According to hybrid DFT (HSE06), La2IrRh2Hg (#12) has an energy of formation of -0.7 eV/atom. According to optB88-vdW, Y3Al3In2N8 (#10) (remark: doubtful: it includes the strain energy of another functional's geometry) has an energy of formation of -1.2 eV/atom. At the hybrid DFT (HSE06) level, CaCuPtGe2 (#119) (remark: doubtful: it includes the strain energy of another functional's geometry) shows an energy of formation of -0.6 eV/atom. At the DFT-PBEsol level, Fe5Pt2PdNi2 (#47) shows an energy of formation of -0.1 eV/atom. At the MACE-MPA-0 (machine-learned potential) level, Ir3Rh3Pt (#148) shows an energy of formation of 0.0 eV/atom. At the TM level, In2GaTe3 (#139) (remark: doubtful: it includes the strain energy of another functional's geometry) shows an energy of formation of -0.2 eV/atom. At the DFT (r2SCAN) level, FeCoNi3 (#107) shows an energy of formation of 0.0 eV/atom. At the rMS-RPBEl level, BiSb5Se6Te3 (#8) (remark: doubtful: it includes the strain energy of another functional's geometry) shows an energy of formation of -0.1 eV/atom. According to PET-OMat-S (machine-learned potential), Ti3MoN2 (#12) has an energy of formation of -1.1 eV/atom. According to DFT-PBEsol, RhAgTe4 (P2/m) has an energy of formation of -0.2 eV/atom. At the SevenNet-0+D3(BJ) (machine-learned potential) level, YSc6N7 (#71) shows an energy of formation of -2.1 eV/atom. According to DFT (r2SCAN), ScGaAlInN4 (#6) has an energy of formation of -1.0 eV/atom. According to DFT (r2SCAN), RuFeCoGa (#216) has an energy of formation of -0.2 eV/atom. At the PET-MAD-S 1.6 (machine-learned potential) level, Nb3AsS6 (#11) shows an energy of formation of -0.9 eV/atom. According to DFT (LDA), Rh2Cu2Zn3 (R-3m) (remark: doubtful: it includes the strain energy of another functional's geometry) has an energy of formation of -0.2 eV/atom. At the PET-OMat-S (machine-learned potential) level, RuPd7Pt (#44) shows an energy of formation of 0.0 eV/atom. At the PBEsol+D3(BJ) level, BaAu2GeTe4 (#23) (remark: doubtful: it includes the strain energy of another functional's geometry) shows an energy of formation of -0.3 eV/atom. According to hybrid DFT (HSE06), NaLi2LaP2 (#164) has an energy of formation of -1.1 eV/atom. At the DFT (LDA) level, ScAl2Si2 (#164) shows an energy of formation of -0.3 eV/atom. At the DFT (LDA) level, ScZnIn2 (Cmcm) (remark: doubtful: it includes the strain energy of another functional's geometry) shows an energy of formation of -0.3 eV/atom. At the DFT (r2SCAN) level, HfWS4 (#4) (remark: doubtful: it includes the strain energy of another functional's geometry) shows an energy of formation of -0.9 eV/atom. According to DFT (r2SCAN), Nb2VGe6 (#21) has an energy of formation of -0.3 eV/atom. At the DFT-PBEsol level, Ca3LaGe2 (#26) shows an energy of formation of -0.6 eV/atom. According to hybrid DFT (HSE06), La3NTeSe (P21/m) (remark: doubtful: it includes the strain energy of another functional's geometry) has an energy of formation of -1.8 eV/atom.